Calculated properties

PET-OMat-S (machine-learned potential) predicts that AuCoO2 [P63/mmc] (-0.75% uniaxial strain along [0001]) has a volume of 11 Å³ per atom.
PET-OMAD-S (machine-learned potential) predicts that TaRu5Al4 [P4/mmm] has a formation energy of -0.6 eV per atom.
GGA-PBEsol predicts that yttrium vanadium oxide (YVO3) [#221] has a formation energy of -2.8 eV per atom.
GGA-PBEsol gives Pt3FeNi4 [Pmm2] a density of 14.58 g/cm³, a mean distance to the nearest neighbour of 2.504 Å, a lattice constant a of 2.641 Å, a lattice constant b of 3.584 Å, a lattice constant c of 10.54 Å and a mean distance from the Fe site to its 12 nearest neighbours of 2.610 Å.
AM05 predicts that Hf3ZrC2 [R-3m] (remark: doubtful: it includes the strain energy of another functional's geometry) has a formation energy of -0.7 eV per atom.
HSE06 hybrid DFT predicts that Pb3GeO8 [P2] has a computed smallest direct gap of 0.726 eV.
r2SCAN+SOC gives the W-Al compound WAl5 [#155] (+2% biaxial strain in the (10-10) plane) a density of states within about 0.2 eV of the Fermi level of 0.264 states/eV per atom, an energy relative to the unstrained cell of 11.39 meV/atom and a mean in-plane stress, positive in tension of 5.896 GPa.
GGA-PBEsol gives yttrium scandium gallium oxide (Y3ScGa4O12) [#6] a transverse speed of sound in a polycrystal of 3.750 km/s and an elastic Debye temperature of 566.5 K.